DFT results

1. CSi2(010) (C2221, No. 20), 3.7 Å thick film: r2SCAN meta-GGA electronic density of states near the Fermi level (within about 0.2 eV) 0.381 states/eV per atom
2. ordered Sn0.5Si0.5O2 (P-421m, No. 113): SevenNet-0 (machine-learned potential) mean atomic volume 10.2 A^3/atom
3. Li3Sr (Fm-3m, No. 225): DFT (PBEsol) (remark: doubtful: the cell and its end members may not have kept one structure) enthalpy of mixing ΔH_mix with respect to pure Im-3m strontium and Im-3m lithium 73.75 meV atom⁻¹
4. AsGa2N (Pmn21, No. 31): PBE+D3(BJ) (remark: doubtful: it includes the strain energy of another functional's geometry) heat of formation -0.13 eV/atom
5. Re2AlB2 (Cmmm), (110) surface, 11.7 Å film: DFT (PBE) workfunction 4.83 eV
6. C9Ge5SiSn3 (P31m, No. 157): DFT (PBEsol) mixing energy relative to SnSi2C3 and SnGe2C3 in the P3m1 structure -0.901 meV atom⁻¹
7. In5P4As (Cm), neutral In vacancy (site 3 of 5), 30-atom cell: DFT-LDA (remark: doubtful) net magnetic moment of the simulation cell (spin only) 1 μ_B
8. C4HfMo2Zr(010) (C2/m, No. 12), 4.7 Å thick film: DFT (PBE) workfunction 3.86 eV